Simulation summary

When tetragonal InAlO<sub>3</sub> (I4/mcm, no. 140) is calculated with DFT (PBEsol), the computed band gap is 0.70 eV. When trigonal Sn<sub>3</sub>SSe<sub>2</sub> (P-3m1, no. 164) (under 1.5 GPa) is calculated with DFT (PBE) (remark: doubtful: the gap is so narrow that the bands may be crossed or inverted), the computed band gap is 0.05 eV.